{"compound": "As-site-doped BAs (F-43m) with 5.7×10²⁰ Te atoms per cm³ (1.56% of that sublattice)", "system": "periodic array of neutral dopants, at the undoped r2SCAN lattice, no spin-orbit coupling", "method": "LAK on r2SCAN geometries", "remark": "the same calculation in HSE06 missed its lab check", "theoretical change in Eg on adding as many electrons to the undoped host in jellium [eV]": -0.004, "optical effective mass of the undoped host with the same number of electrons added in a jellium background [mₑ]": 0.335, "unscreened free-carrier plasma energy of the undoped crystal with as many electrons and a uniform neutralising background [eV]": 1.53}
{"compound": "MgZnO₂ (Pmc21) with H replacing 3.12% of the O atoms, i.e. 1.3×10²¹ H atoms per cm³", "system": "ordered alloy, periodic array of neutral dopants, site beside 2 Mg and 2 Zn, at the undoped r2SCAN lattice, site symmetry m, no spin-orbit coupling", "method": "LAK on r2SCAN geometries", "remark": "the same calculation in HSE06 missed its lab check; another form is close in energy, and other methods may prefer it", "theoretical change in Eg on adding as many electrons to the undoped host in jellium [eV]": -0.011, "optical band gap widening (undoped host, same electron concentration, jellium background) [eV]": 1.085, "optical effective mass of the undoped host with the same number of electrons added in a jellium background [mₑ]": 0.504, "unscreened free-carrier plasma energy of the undoped crystal with as many electrons and a uniform neutralising background [eV]": 1.90}
{"compound": "α-Ga2O3 (R-3c) with Ge on 1.56% of the Ga sites (6.5×10²⁰ cm⁻³)", "system": "periodic array of neutral dopants, at the undoped r2SCAN lattice, no spin-orbit coupling", "method": "TASK on r2SCAN geometries", "remark": "the same calculation in HSE06 missed its lab check", "theoretical change in Eg on adding as many electrons to the undoped host in jellium [eV]": -0.018, "optical effective mass of the undoped host with the same number of electrons added in a jellium background [mₑ]": 0.387, "unscreened free-carrier plasma energy of the undoped crystal with as many electrons and a uniform neutralising background [eV]": 1.52}
{"compound": "In-site-doped In₂O₃ (Ia-3) with [Re]/([Re] + [In]) = 3.12% (9.5×10²⁰ cm⁻³)", "system": "periodic array of neutral dopants, site beside 6 O, at the undoped r2SCAN lattice, site symmetry -3, no spin-orbit coupling", "method": "TASK on r2SCAN geometries", "remark": "the same calculation in HSE06 missed its lab check", "theoretical change in Eg on adding as many electrons to the undoped host in jellium [eV]": -0.053, "optical band gap widening (undoped host, same electron concentration, jellium background) [eV]": 1.084, "optical effective mass of the undoped host with the same number of electrons added in a jellium background [mₑ]": 0.395, "unscreened free-carrier plasma energy of the undoped crystal with as many electrons and a uniform neutralising background [eV]": 1.83}
{"compound": "InAs (F-43m) with Ca on 6.25% of the In sites (1.1×10²¹ cm⁻³)", "system": "periodic array of neutral dopants, at the undoped r2SCAN+rVV10 lattice, no spin-orbit coupling", "method": "LAK on r2SCAN geometries", "remark": "the same calculation in HSE06 missed its lab check", "theoretical energy gap change of the dopant-free host with an equal number of holes in a homogeneous neutralizing background [eV]": 0.009, "blue shift of the absorption edge of the undoped host at the same hole concentration in jellium [eV]": 0.541, "optical effective mass m*_opt of the dopant-free host with as many holes and a uniform neutralizing background [mₑ]": 0.521, "unscreened plasma energy Ep of the host crystal with the same hole density compensated by jellium instead of dopant ions [eV]": 1.72}
{"compound": "0.781 at.% Mg-substituted Ge (Fd-3m, impurity density 3.4×10²⁰ cm⁻³)", "system": "periodic array of neutral dopants, at the undoped r2SCAN lattice, no spin-orbit coupling, conduction band edge taken at L", "method": "LAK on r2SCAN geometries", "remark": "the same calculation in HSE06 missed its lab check", "theoretical energy gap change of the dopant-free host with an equal number of holes in a homogeneous neutralizing background [eV]": 0.003, "blue shift of the absorption edge of the undoped host at the same hole concentration in jellium [eV]": 0.581, "optical effective mass m*_opt of the dopant-free host with as many holes and a uniform neutralizing background [mₑ]": 0.297, "unscreened plasma energy Ep of the host crystal with the same hole density compensated by jellium instead of dopant ions [eV]": 1.78}
{"compound": "heavily sulfur-doped GaAlAs₂ (P-4m2) with 6.25% arsenic-site substitution (1.4×10²¹ cm⁻³)", "system": "ordered alloy, periodic array of neutral dopants, at the undoped r2SCAN lattice, no spin-orbit coupling", "method": "LAK on r2SCAN geometries", "remark": "the same calculation in HSE06 missed its lab check", "theoretical change in Eg on adding as many electrons to the undoped host in jellium [eV]": -0.005}
{"compound": "wurtzite CdS (P6₃mc) in which 2.78% of the Cd sites hold In, a dopant density of 5.5×10²⁰ cm⁻³", "system": "periodic array of neutral dopants, at the undoped r2SCAN+rVV10 lattice, no spin-orbit coupling", "method": "LAK on r2SCAN geometries", "remark": "the same calculation in HSE06 missed its lab check", "theoretical change in Eg on adding as many electrons to the undoped host in jellium [eV]": 0.000, "optical band gap widening (undoped host, same electron concentration, jellium background) [eV]": 1.026, "optical effective mass of the undoped host with the same number of electrons added in a jellium background [mₑ]": 0.382, "unscreened free-carrier plasma energy of the undoped crystal with as many electrons and a uniform neutralising background [eV]": 1.41}